Calculated properties

Na3PaF8 (sodium octafluoroprotactinate) (I4/mmm), Cd substituting for Na (site 1 of 2), site fraction 1/6; r²SCAN+D3(BJ)-ATM; total spin moment m_s of the cell: 1 μ_B; largest atomic spin magnetic moment: 0.420 μ_B
Mo2SBr2 (Cmcm), neutral S vacancy (4-fold site), vs. pure elements, 30 atoms/cell; DFT (LDA) (remark: doubtful: it includes the strain energy of another functional's geometry); E_f: 3.7 eV
CdHgZnS3 (P3m1), Cu substituting for Zn, 1 in every 4, with +2% equibiaxial strain parallel to (0001) in the ordered crystal's frame; DFT-PBE (remark: doubtful); total spin moment m_s of the cell: 0.445 μ_B; largest atomic spin magnetic moment: 0.161 μ_B
HfZr3CN3 (Pmmm), Ti substituting for Hf, site fraction 1/4; DFT-PBE; electronic density of states near the Fermi level (within about 0.4 eV): 0.313 states/eV per atom
In3GaSe3S3 (P1); DFT (LDA); average volume per atom: 22 A^3/atom
high-temperature clinoenstatite (magnesium metasilicate) (C2/c), (001) surface, 9.8-Å-thick slab; DFT (LDA); E_vac − E_VBM: 6.5 eV
ZrTiSi4 (F222), (110) surface, 4.3 Å film; RPBE; work function φ: 3.5 eV
Sn2Si3C4Ge (P3m1), neutral Si vacancy (next to 4 C), vs. pure elements, 40 atoms/cell; DFT (LDA) (remark: doubtful: it includes the strain energy of another functional's geometry); E_f: 4.5 eV
In3GaAl4N8 (P1); DFT-PBE; GaAlN2–InAlN2 mixing energy (Cm endmembers as reference): 12.73 meV/atom
LiNO3 (lithium nitrate) (R-3c), Co substituting for Li, site fraction 1/8; DFT-PBEsol; a-axis length: 4.672 Å; lattice constant c: 14.85 Å; average distance from the dopant site to its 6 nearest neighbors: 2.056 Å; per-atom volume change ΔV/V_0: -0.946 %
BN (boron nitride) (P-6m2), O substituting for N (site 1 of 2), site fraction 1/18; rev-vdW-DF2 (remark: doubtful: the moment doesn't fit the electron count, so bands are partly filled on this k-mesh); total spin moment m_s of the cell: 0.869 μ_B; largest atomic spin magnetic moment: 0.068 μ_B
Sn3PbSe4 (Pm-3m), Al substituting for Pb, site fraction 1/4; hybrid DFT (HSE06) (remark: doubtful); calculated ε(lowest unoccupied) − ε(highest occupied): 0.029 eV; total spin moment m_s of the cell: 1 μ_B; largest atomic spin magnetic moment: 0.094 μ_B